{"formula": "InGa4As2Sb3", "sg": "I-4m2", "case": "+2.4% biaxial strain in the (001) plane, other dimensions held", "xc": "PBEsol", "mean in-plane stress, positive in tension [GPa]": 2.627}
{"formula": "cubic Si₃N₄", "case": "ε_biax = +1.6% in the (001) plane, all other strains zero", "xc": "PBEsol", "mean in-plane stress, positive in tension [GPa]": 10.79}
{"formula": "Rh2O3(III)-type In₂O₃", "case": "+3% equibiaxial strain in (001)", "xc": "PBE", "mean in-plane stress, positive in tension [GPa]": 5.915}
{"formula": "orthorhombic PbCdMg₂", "sg": "Pmm2", "case": "ε_biax = -3% in the (100) plane, all other strains zero", "xc": "PBE", "mean in-plane stress, positive in tension [GPa]": -3.215}
{"formula": "trigonal GaIn₂As₂Sb", "sg": "P3̄m1", "case": "-2.4% equibiaxial strain in (0001)", "xc": "r2SCAN", "mean in-plane stress, positive in tension [GPa]": -2.734}
{"formula": "orthorhombic SnCdZn₃Ag₃", "sg": "Pmm2", "case": "+0.8% equibiaxial strain in (100)", "xc": "PBEsol", "mean in-plane stress, positive in tension [GPa]": 0.634}
{"formula": "rhombohedral Al₂LuLaO₆", "sg": "R32", "case": "-1.2% equibiaxial strain in (0001)", "xc": "PBEsol", "mean in-plane stress, positive in tension [GPa]": -6.047}
{"formula": "Sn3Si4C5Ge2", "sg": "Cm", "case": "-2.4% biaxial strain in the (001) plane, other dimensions held", "xc": "SevenNet-0 (machine-learned potential)", "mean in-plane stress, positive in tension [GPa]": -3.425}
{"formula": "tetragonal Ni₆FeMn", "sg": "P4/mmm", "case": "+1% equibiaxial strain in (100)", "xc": "PBE", "remark": "doubtful", "mean in-plane stress, positive in tension [GPa]": 2.352}
{"formula": "orthorhombic AlGa₂In₂Sb₅", "sg": "Imm2", "case": "+3% equibiaxial strain in (001)", "xc": "PBE+D3(BJ)", "mean in-plane stress, positive in tension [GPa]": 1.847}
{"formula": "Y2TaNbO8", "sg": "C2", "case": "+2.25% biaxial strain in the (010) plane", "xc": "PBE", "mean in-plane stress, positive in tension [GPa]": 6.614}
{"formula": "tetragonal ZrHfSi₂O₈", "sg": "I4̄m2", "case": "-4.5% equibiaxial strain in (001)", "xc": "PBEsol", "mean in-plane stress, positive in tension [GPa]": -21.61}
{"formula": "YGa3O6", "sg": "R3", "case": "-3% biaxial strain in the (0001) plane", "xc": "PBE", "mean in-plane stress, positive in tension [GPa]": -12.10}
{"formula": "SrHfCu10", "sg": "P6/mmm", "case": "+0.75% biaxial strain in the (10-10) plane", "xc": "PBEsol", "remark": "doubtful", "mean in-plane stress, positive in tension [GPa]": 1.536}
{"formula": "rhombohedral SnZn₂GeO₆", "sg": "R3", "case": "+2.4% equibiaxial strain in (0001)", "xc": "LDA", "mean in-plane stress, positive in tension [GPa]": 9.624}
{"formula": "Ge2SbGaTe5", "sg": "P3m1", "case": "-1.5% biaxial strain in the (0001) plane", "xc": "LDA", "mean in-plane stress, positive in tension [GPa]": -1.223}
{"formula": "GeSi5", "sg": "Cm", "case": "+2.4% biaxial strain in the (001) plane", "xc": "r2SCAN", "mean in-plane stress, positive in tension [GPa]": 4.490}
{"formula": "monoclinic ordered Ge₀.₅₆₂₅Si₀.₄₃₇₅", "sg": "Pm", "case": "ε_biax = +2.4% in the (100) plane, all other strains zero", "xc": "PBEsol", "mean in-plane stress, positive in tension [GPa]": 4.284}
{"formula": "Ba2Ag2PBi", "sg": "P-6m2", "case": "+1.5% biaxial strain in the (11-20) plane, other dimensions held", "xc": "PBEsol", "mean in-plane stress, positive in tension [GPa]": 1.411}
{"formula": "tetragonal SnTiBa₂O₆", "sg": "P4/mmm", "case": "ε_biax = -2.25% in the (001) plane, all other strains zero", "xc": "PBEsol", "mean in-plane stress, positive in tension [GPa]": -10.40}
{"formula": "tetragonal ordered W₀.₇₅Mo₀.₂₅O₃", "sg": "P4mm", "case": "-0.75% equibiaxial strain in (001)", "xc": "PBEsol", "mean in-plane stress, positive in tension [GPa]": -3.355}
{"formula": "tetragonal ordered Sn₀.₂Si₀.₃Ge₀.₅", "sg": "I4̄m2", "case": "-1.2% equibiaxial strain in (001)", "xc": "rSCAN", "mean in-plane stress, positive in tension [GPa]": -1.632}
{"formula": "orthorhombic Al₈CuAg₃", "sg": "C222", "case": "+0.8% equibiaxial strain in (001)", "xc": "PBE", "mean in-plane stress, positive in tension [GPa]": 1.042}
{"formula": "Cu3PS4", "sg": "Pm", "case": "+1.6% biaxial strain in the (001) plane, other dimensions held", "xc": "PBEsol", "remark": "doubtful", "mean in-plane stress, positive in tension [GPa]": 3.287}
{"formula": "alumotantite (TaAlO₄)", "case": "-3% equibiaxial strain in (100)", "xc": "PBE", "mean in-plane stress, positive in tension [GPa]": -12.64}
{"formula": "rhombohedral BaB₂ZrO₆", "sg": "R3̄", "case": "ε_biax = -3% in the (0001) plane, all other strains zero", "xc": "PBEsol", "mean in-plane stress, positive in tension [GPa]": -10.88}
{"formula": "monoclinic ordered Ge₀.₂₅Si₀.₇₅", "sg": "Pm", "case": "-4.5% equibiaxial strain in (001)", "xc": "PBE", "mean in-plane stress, positive in tension [GPa]": -10.06}
{"formula": "SrCaCu2O4", "sg": "I4/mmm", "case": "+0.5% biaxial strain in the (001) plane", "xc": "PBE", "remark": "doubtful", "mean in-plane stress, positive in tension [GPa]": 1.823}
{"formula": "orthorhombic SnTi₂Ba₃O₉", "sg": "Cmmm", "case": "-3% equibiaxial strain in (001)", "xc": "PBE", "mean in-plane stress, positive in tension [GPa]": -10.65}
{"formula": "hexagonal CuAuCs₆O₂", "sg": "P6̄m2", "case": "+1% equibiaxial strain in (0001)", "xc": "PBEsol", "remark": "doubtful", "mean in-plane stress, positive in tension [GPa]": 0.233}
{"formula": "B8 AlP", "case": "+1% equibiaxial strain in (0001)", "xc": "r2SCAN", "mean in-plane stress, positive in tension [GPa]": 2.315}
{"formula": "tetragonal Sn₂RbCsBr₆", "sg": "P4/mmm", "case": "+3% equibiaxial strain in (100)", "xc": "PBE", "mean in-plane stress, positive in tension [GPa]": 1.204}